Calculated properties

## reaction Al(N(CH3)2)2(hfac)* → Al(N(CH3)2)(hfac)* + N(CH3)2* on Al/Cu-terminated η2-CuAl(001) (axes b < c < a), hfac: hexafluoroacetylacetonate
rev-vdW-DF2 results
Al-N bond length in the transition state (breaking bond): 2.62 angstrom
abs(ν_imag) at the TS, rigid slab: 92 cm^-1
net Bader charge of the adsorbate at the transition state: -1.91 e
ZPE correction to the forward barrier: -0.01 eV

## amorphous phase of TiSi2O6, one H2O molecule, at one cell's bottleneck, in a ring of 3 Ti, 6 Si and 9 O atoms, centred 2.05 Å from the nearest atom of the undisturbed glass, closest contact H to O 1.85 Å
r²SCAN on r²SCAN+rVV10 geometries results
remark: not checked against measurements; a learned potential made the glass; bonds of the glass change; a lower path may be missing
activation energy of permeability (peak of the lowest-barrier path across the glass, gas-phase reference): 0.40 eV
overall diffusion barrier along the optimal minimum-energy path (MEP) through the glass, referenced to the lowest-energy site: 1.81 eV